Simulation summary

CrCo5 in C2/m was studied in r2SCAN (remark: doubtful), where its E_form equals 0.17 eV atom⁻¹.
Within PBEsol, Al9Ni4Pt2 in R3, No. 146 is found to have an E_form of -0.73 eV atom⁻¹.
Sc3In2AlN6 in P2/m was studied in r2SCAN, where its E_form equals -1.21 eV atom⁻¹.
FeNiCu2 in P4mm was studied in rMS-RPBEl (remark: doubtful: it includes the strain energy of another functional's geometry), where its E_form equals 0.02 eV atom⁻¹.
Within r2SCAN, Ag4Sb3AsSe4 in Pm is found to have an E_form of -0.12 eV atom⁻¹.
tetragonal CsAgCl2 was studied in PBEsol, where its E_form equals -1.26 eV atom⁻¹.
ZrSc2RhCu2Al3 in Amm2, No. 38 was studied in BLYP (remark: doubtful: it includes the strain energy of another functional's geometry), where its E_form equals -0.61 eV atom⁻¹.
MgRh2Ni in I-4m2 was studied in OFR2 (remark: doubtful: it includes the strain energy of another functional's geometry), where its E_form equals -0.13 eV atom⁻¹.
Within r2SCAN, TaMoCo5Pt in P1, No. 1 (remark: doubtful) is found to have an E_form of -0.10 eV atom⁻¹.
Ta2Ni2GeSi in Pmc21 was studied in PBEsol, where its E_form equals -0.63 eV atom⁻¹.
Cs2TaCl6 in P-3m1 was studied in MS2, where its E_form equals -1.77 eV atom⁻¹. Experimentally, Cs2TaCl6 (Fm-3m) has a formation enthalpy of -1711 kJ/mol (single crystal, 298 K).
Within PBEsol, γ-copper molybdate (remark: doubtful) is found to have an E_form of -1.49 eV atom⁻¹.
Within MACE-MPA-0 (machine-learned potential), IrNiCuAg4 in Cm, No. 8 is found to have an E_form of 0.28 eV atom⁻¹.
Within r²SCAN+D4, an isolated sheet of BiSbSeTe2 in Cm, No. 8 (thickness 1 layer) (remark: doubtful: it includes the strain energy of another functional's geometry) is found to have an E_form of -0.23 eV atom⁻¹.
Within r²SCAN+rVV10, keatite (silica) (remark: doubtful: it relaxed to a cell whose proportions differ from the given one's by over 8%) is found to have an E_form of -3.04 eV atom⁻¹. In experiments on SiO2 (phase not stated), the formation enthalpy is -910.9 kJ/mol, or -3.147 eV/atom (298 K).
Within WC, CaMgW2O8 in I-4, No. 82 (remark: doubtful: it includes the strain energy of another functional's geometry) is found to have an E_form of -2.52 eV atom⁻¹.
ZrPtNi4 in F-43m, No. 216 was studied in LDA, where its E_form equals -0.55 eV atom⁻¹.
Within SCAN, Zr2SeS in Imma, No. 74 (remark: doubtful: it includes the strain energy of another functional's geometry) is found to have an E_form of -1.50 eV atom⁻¹.
Within PBEsol, Ca4Au6In2AlGa7 in I-42m, No. 121 is found to have an E_form of -0.55 eV atom⁻¹.
Within vdW-DF, MoPt3Cu2 in P4/mmm, No. 123 (remark: doubtful: it includes the strain energy of another functional's geometry) is found to have an E_form of -0.18 eV atom⁻¹.
LaScC in Pmmn was studied in r2SCAN, where its E_form equals -0.45 eV atom⁻¹.
K2NaGaH6 in Fm-3m was studied in SG4, where its E_form equals -0.10 eV atom⁻¹.
Within r2SCAN, Ta3GeSi5 in C2, No. 5 is found to have an E_form of -0.39 eV atom⁻¹.
Within r²SCAN+SOC, La3Ga2Ge4 in C2/m, No. 12 (remark: doubtful: it includes the strain energy of another functional's geometry) is found to have an E_form of -0.80 eV atom⁻¹.